## Y16Hf15AsO56 (space group R-3m)
hybrid DFT (HSE06) results
calculated band gap: 1.21 eV

## YBi2O4Br (space group P4/mmm)
DD-r2SCANH with spin-orbit coupling results
calculated band gap: 2.64 eV

## cesium bismuth bromide (CsBi₂Br₇) (space group P1̄)
hybrid DFT (HSE06) results
calculated band gap: 3.67 eV

## sulvanite Cu3NbTe4 (space group P-43m)
r2SCANh results
calculated band gap: 1.64 eV

## 1T-SnSe₂
hybrid DFT (HSE06) results
calculated band gap: 1.00 eV
experimental value: band gap 1.02 eV

## bismuth indium sulfide (Bi₂In₄S₉) (space group P2₁/m)
G0W0 with spin-orbit coupling results
calculated band gap: 2.29 eV

## silver palladium fluoride (Ag₆PdF₁₂) (space group R3̄)
hybrid DFT (HSE06) results
calculated band gap: 0.00 eV

## hafnium titanium oxide (HfTi₂O₆) (space group Pbcn)
hybrid DFT (HSE06) results
calculated band gap: 4.87 eV

## 1T-TiS₂
optB86b-vdW results
calculated band gap: 0.00 eV
experimental value: optical gap 0.7 eV (C6, 298 K, Ti1+xS2, x near 0)

## strontium samarium niobium oxide (Sr₂SmNbO₆) (space group P2₁/c)
hybrid DFT (HSE06) results
remark: 4f levels left out
calculated band gap: 4.80 eV

## magnesium mercury cadmium sulfide (Mg₂HgCdS₄) (space group I4̄2m)
hybrid DFT (HSE06) results
calculated band gap: 2.59 eV

## scandium zirconium nitride (ScZr₂N₃) (space group Immm)
hybrid DFT (HSE06) results
calculated band gap: 0.00 eV

## scandium indium sulfide (ScIn₃S₆) (space group R3)
hybrid DFT (HSE06) results
calculated band gap: 2.38 eV

## niobium gallium silicide (Nb₃₆GaSi₂₃) (space group Pmm2)
DFT (r2SCAN) results
calculated band gap: 0.00 eV

## calcium gallium molybdenum oxide (Ca₇GaMo₈O₃₂) (space group P1)
r2SCANh results
calculated band gap: 1.33 eV

## Hg₃GeO₄ (space group P1)
hybrid DFT (HSE06) results
calculated band gap: 3.04 eV

## ZnAlSbTe (space group Pmn21)
hybrid DFT (HSE06) results
calculated band gap: 2.18 eV

## lead titanium oxide (Pb₃TiO₅) (space group P2₁)
hybrid DFT (HSE06) results
calculated band gap: 3.56 eV

## spinel ZnGa₂O₄
DD-RSH-CAM with spin-orbit coupling results
calculated band gap: 5.91 eV

## NaCuTe (space group P4/nmm)
DFT (r2SCAN) results
calculated band gap: 1.23 eV

## strontium zirconium oxide (Sr₄Zr₄O₁₁) (space group Pm)
hybrid DFT (HSE06) results
calculated band gap: 0.74 eV

## Ba4ZrO6 (space group R-3c)
hybrid DFT (HSE06) results
calculated band gap: 4.58 eV

## CdZnTeSe (space group R3m)
HSE06+D3 results
calculated band gap: 1.72 eV

## Sr15Cu8Ir8VO48 (space group P1)
r2SCAN+U results
calculated band gap: 0.18 eV

## AgMnPO₄ (space group P1̄)
r2SCAN+U results
calculated band gap: 2.17 eV

## Ba₂Ga₇Sn intermetallic (space group P4mm)
r2SCAN+rVV10 results
calculated band gap: 0.00 eV

## rock-salt BaTe
QSGW results
calculated band gap: 3.50 eV

## magnesium cadmium zinc nitride (Mg₄₀CdZn₇N₃₂) (space group Imm2)
r2SCANh results
calculated band gap: 1.97 eV

## PbY2O2 (space group I4/mmm)
DFT-PBEsol results
calculated band gap: 0.00 eV

## ScZrSn intermetallic (space group P6₃/mmc)
DFT (r2SCAN) results
calculated band gap: 0.00 eV

## lithium scandium oxide (Li₅ScO₄) (space group Pbca)
hybrid DFT (HSE06) results
calculated band gap: 6.26 eV

## Cu₂InAlTe₂Se₂ (space group C2)
hybrid DFT (HSE06) results
calculated band gap: 1.29 eV